Computed values

| formula | symmetry | case | functional | result |
|---|---|---|---|---|
| UCo2 | No. 227 | - | PBEsol | spin polarisation near the Fermi level 24.86 % |
| BaMoF6 | R-3 | +3.38% shear strain between [11-20] and [0001] | r2SCAN | spin polarisation near the Fermi level 100 %; largest spin moment on one atom 1.742 μB |
| Rb2VBr5 | I4mm | -2.4% uniaxial strain along [001] | r2SCAN | spin polarisation near the Fermi level 100 %; largest spin moment on one atom 1.969 μB; energy relative to the unstrained cell 0.573 meV/atom; uniaxial stress, positive in tension -0.199 GPa |
| Mg3CoO6 | No. 148 | - | r2SCAN | spin polarisation near the Fermi level -94.80 %; largest spin moment on one atom 1.599 μB |